Calculated properties

Cl at the Σ9 symmetric tilt boundary with GB plane (114) and tilt axis [1-10] in bcc Mo, solute concentration at the boundary of 1 atom/0.84 nm² by r²SCAN (remark: not checked against measurements) -> E$_{seg}$^FS (substitutional site in bulk Mo → most stable site on either fracture surface, negative = bound) -6.61 eV
anatase TiO2 with 1 Sn for Ti in 8 formula units, (001) film at 0% biaxial strain, space group P-42m by LDA (remark: not checked against measurements) -> strain energy relative to the unstrained cell 0.0 meV per formula unit, average biaxial stress (+ tensile, − compressive) 0.0 GPa
the gas-phase abstraction SiH(CH3)3 + OH → SiH(CH2)(CH3)2 + H2O by ωB97X-D3(BJ) -> R_C–H (reacting bond in reactant 1) 1.10 Å, BO_Mayer(C–H) of the reacting bond in reactant 1 0.93, Hirshfeld charge of the reaction-site C atom in the first reactant -0.24 e
amorphous TiO$_2$ with 4.1 OH/nm², tricarbonyl(trimethylenemethane)ruthenium adsorbed on a full inhibitor layer of acetic acid (bound by AcOH + OH* → C2H3O2* + H2O; 4.1 per nm²), lateral cell area 1.46 nm², under 10 Pa of gas by transition-state theory on rev-vdW-DF2//r2SCAN+rVV10 (remark: not checked against measurements; one patch of a glass that a learned potential made; with estimated vibrations) -> log10(θ) at adsorption-desorption equilibrium for the intact molecule, 250 °C, reactions ignored -7.9